First-principles data

According to PBEsol + Landauer transport, Mo at the Σ3 (112)[1-10] symmetric tilt grain boundary in fcc Ir (substituting for Ir, 1.38 solute atoms per nm²) (remark: the same calculation in r2SCAN missed its lab check on pure metals' clean boundaries; the solute hardly binds there; the solute's site lies off the boundary plane; may not be converged) has a solute contribution to the specific grain boundary resistance of 0.051 fΩ m², a Sharvin-corrected specific resistance of 0.614 fΩ m², a mean reflection coefficient for electrons of 55.3 % and a Landauer G/A of 0.9001 ×10¹⁵ S/m².